Task: estimate the HSE06 result for a N–Ni defect pair (N_Si–Ni_i) in diamond cubic Si (Fd-3m) (spin-polarized, total moment 1 μB at charge state 0 and 0 μB at charge state -1) (remark: such barriers missed their lab check, and real ones can be far lower).
Answer: classical barrier for electron capture at charge state 0 (configuration-coordinate diagram) 0.59 eV, ΔEb for e⁻ capture (Marcus), initial charge state 0 0.50 eV and ΔEb for h⁺ capture (Marcus), initial charge state -1 0.25 eV

Q: What does DD-r2SCAN give for a Fe–Ge defect pair (FeGa–GeGa) in wurtzite GaN (spin-polarized, total moment 5 μB at charge state +1 and 4 μB at charge state 0) (remark: such barriers missed their lab check, and real ones can be far lower)?
A: The classical barrier for electron capture at charge state +1 (configuration-coordinate diagram) is 0.18 eV, the ΔEb for e⁻ capture (Marcus), initial charge state +1 is 0.16 eV, the ΔEb for hole capture, q = 0 (classical, from potential energy curves along the configuration coordinate) is 1.76 eV and the ΔEb for h⁺ capture (Marcus), initial charge state 0 is 1.78 eV.

Task: estimate the DD-r2SCAN result for an Au-on-Al substitution (AuAl) in α-Al2O3 (R-3c) (spin-polarized, total moment 1 μB at charge state +1 and 2 μB at charge state 0) (remark: from an extrapolated curve; such barriers missed their lab check, and real ones can be far lower).
Answer: ΔEb for hole capture, q = 0 (classical, from potential energy curves along the configuration coordinate) 0.62 eV

Q: What does r²SCAN give for a Mg–Ti defect pair (MgHf–TiHf) in monoclinic HfO2 (P2_1/c) (spin-polarized, total moment 0 μB at charge state -2 and 1 μB at charge state -3) (remark: the pair isn't bound at some charges; such barriers missed their lab check, and real ones can be far lower)?
A: The classical barrier for electron capture at charge state -2 (configuration-coordinate diagram) is 0.01 eV and the ΔEb for e⁻ capture (Marcus), initial charge state -2 is 0.01 eV.

Q: What does HISS give for Rh on Ti's site in rutile TiO2 (P42/mnm) (net spin 1 μB at charge 0 and 0 μB at charge -1) (remark: depends on the cell's size; such barriers missed their lab check, and real ones can be far lower)?
A: The classical barrier for electron capture at charge state 0 (configuration-coordinate diagram) is 1.11 eV and the ΔEb for e⁻ capture (Marcus), initial charge state 0 is 1.09 eV.

Q: What does DD-r2SCAN give for a Sr-on-Ga substitution (SrGa) in beta-Ga2O3 (Ga site type: 6 × O at mean 2.00 Å, spin polarization 1 μB at q = 0 and 0 μB at q = -1) (remark: the same atoms are lower as another defect; the host also self-traps holes; from an extrapolated curve; such barriers missed their lab check, and real ones can be far lower)?
A: The ΔEb for hole capture, q = -1 (classical, from potential energy curves along the configuration coordinate) is 0.06 eV.

Task: estimate the HISS result for an O–O defect pair (O_i–O_i) in InGaZnO4 (P2/m) (ordered cations, spin moment of 1 μB in the +1 charge state and 0 μB in the 0 charge state) (remark: one charge is never the lowest (negative U); the pair isn't bound at some charges; one vibration describes it poorly; the carrier changes its orbital on the way; from an extrapolated curve; such barriers missed their lab check, and real ones can be far lower).
Answer: ΔEb for hole capture, q = 0 (classical, from potential energy curves along the configuration coordinate) 0.02 eV

Q: What does DD-r2SCAN give for a P–vacancy defect pair (PSi–VSi) in α-quartz SiO2 (P3_221) (total magnetization (μB): 1 for q = 0, 0 for q = -1, metastable minimum for q = 0) (remark: the carrier changes its orbital on the way; from an extrapolated curve; such barriers missed their lab check, and real ones can be far lower)?
A: The ΔEb for hole capture, q = -1 (classical, from potential energy curves along the configuration coordinate) is 0.54 eV.

Q: What does DD-r2SCAN give for a Pt-on-Zr substitution (PtZr) in m-ZrO2 (total magnetization (μB): 1 for q = -3, 0 for q = -4, metastable minimum for q = -4) (remark: one charge is never the lowest (negative U); it has rearranged away from the named sites; a lower electronic state was found; such barriers missed their lab check, and real ones can be far lower)?
A: The classical barrier for electron capture at charge state -3 (configuration-coordinate diagram) is 0.07 eV and the ΔEb for e⁻ capture (Marcus), initial charge state -3 is 0.06 eV.

Q: What does HSE06 give for a Fe-on-Y substitution (FeY) in cubic Y2O3 (Y site type: 6 × O at mean 2.28 Å, spin polarization 5 μB at q = 0 and 4 μB at q = -1) (remark: the host also self-traps holes; such barriers missed their lab check, and real ones can be far lower)?
A: The ΔEb for hole capture, q = -1 (classical, from potential energy curves along the configuration coordinate) is 0.93 eV and the ΔEb for h⁺ capture (Marcus), initial charge state -1 is 0.87 eV.

Task: estimate the HISS result for a Sc–vacancy defect pair (ScHf–VO) in HfZrO4 (Pc) (on the O sublattice with 2 Hf and 2 Zr neighbours, average bond length 2.19 Å, total magnetization 0 μB for q = -1 and 1 μB for q = -2) (remark: the pair isn't bound at some charges; from an extrapolated curve; such barriers missed their lab check, and real ones can be far lower).
Answer: classical barrier for electron capture at charge state -1 (configuration-coordinate diagram) 0.05 eV and ΔEb for e⁻ capture (Marcus), initial charge state -1 0.05 eV

Task: estimate the r²SCAN result for a B-on-C substitution (BC) in zinc-blende SiC (spin-polarized, total moment 2 μB at charge state +1 and 1 μB at charge state 0) (remark: one charge would lose its carrier to a band; from an extrapolated curve; such barriers missed their lab check, and real ones can be far lower).
Answer: ΔEb for hole capture, q = 0 (classical, from potential energy curves along the configuration coordinate) 0.04 eV and ΔEb for h⁺ capture (Marcus), initial charge state 0 0.05 eV

Q: What does r²SCAN give for a Ti–H defect pair (Ti_Si–H_i) in β-Si3N4 (total magnetization (μB): 1 for q = -2, 0 for q = -3, metastable minimum for q = -2) (remark: the pair isn't bound at some charges; such barriers missed their lab check, and real ones can be far lower)?
A: The classical barrier for electron capture at charge state -2 (configuration-coordinate diagram) is 0.14 eV, the ΔEb for e⁻ capture (Marcus), initial charge state -2 is 0.14 eV and the ΔEb for h⁺ capture (Marcus), initial charge state -3 is 2.38 eV.

Q: What does r²SCAN give for a vacancy–H defect pair (V_Zn–H_i) in wurtzite ZnO (P6_3mc) (spin-polarized, total moment 1 μB at charge state 0 and 0 μB at charge state -1) (remark: depends on the cell's size; such barriers missed their lab check, and real ones can be far lower)?
A: The classical barrier for electron capture at charge state 0 (configuration-coordinate diagram) is 0.51 eV, the ΔEb for e⁻ capture (Marcus), initial charge state 0 is 0.66 eV, the ΔEb for hole capture, q = -1 (classical, from potential energy curves along the configuration coordinate) is 0.00 eV and the ΔEb for h⁺ capture (Marcus), initial charge state -1 is 0.00 eV.

Task: estimate the HSE06 result for a Ga-on-Sn substitution (GaSn) in rutile SnO2 (spin-polarized, total moment 1 μB at charge state 0 and 0 μB at charge state -1) (remark: the carrier changes its orbital on the way; such barriers missed their lab check, and real ones can be far lower).
Answer: classical barrier for electron capture at charge state 0 (configuration-coordinate diagram) 0.16 eV

Q: What does r²SCAN give for Au on C's site in C (Fd-3m) (net spin 1 μB at charge +2 and 2 μB at charge +1) (remark: the spin is unsure; the carrier changes its orbital on the way; from an extrapolated curve; such barriers missed their lab check, and real ones can be far lower)?
A: The ΔEb for hole capture, q = +1 (classical, from potential energy curves along the configuration coordinate) is 0.02 eV and the ΔEb for h⁺ capture (Marcus), initial charge state +1 is 0.02 eV.